Simulation summary

formula  symmetry  functional  direct absorption onset at α = 1 μm⁻¹ [eV]  theoretical excess of the optical onset over the energy gap [eV]  direct absorption onset at α = 10 μm⁻¹ [eV]  absorption coefficient at 589 nm from direct transitions [per μm]  theoretical maximum power conversion efficiency of a 0.5 μm thick solar cell from direct absorption [%]
Mn1 Nb1 O8 Ti2  Cmmm, no. 65  r2SCAN+U shifted to the HSE06 gap  3.51  0.79  3.77  0.00  2.2